According to HSEsol, UPd2Ge2 (I4/mmm) (remark: not the ground state) has a calculated energy gap of 0.0 eV. According to PBEsol, CaMg2Pt (Pnma) has an electronic DOS in a window of about ±0.4 eV centered on the Fermi energy of 0.477 states/eV per atom. At the PBEsol level, Cr2Pt6B (Fm-3m) (remark: without LO-TO splitting) shows a highest optical phonon frequency at Γ of 638 cm-1. According to PBEsol, a neutral Ti-on-Ta antisite in Ti2TaNbC3 (R3m) (28-atom cell, from the pure elements) has a formation energy of -0.4 eV.